Computed values

r2SCAN+rVV10 run on (001)-cut slab of alpha-PbO2-type TiO2 (Pbcn) with 6 cationic layers and vacuum on both sides, indexed with a = 4.5 Å, b = 5.5 Å, c = 4.9 Å, (2×1) slab, each surface with 3 adsorbed H2O per 50 Å² (remark: not checked against measurements) finished: surface stress f along the 9.07 Å cell axis (f > 0 for tension) = -0.29 N/m, surface stress perpendicular to the 9.07 Å cell edge (tensile positive) = 0.06 N/m, magnitude of the surface shear stress along the 9.07 Å cell edge = 0.27 N/m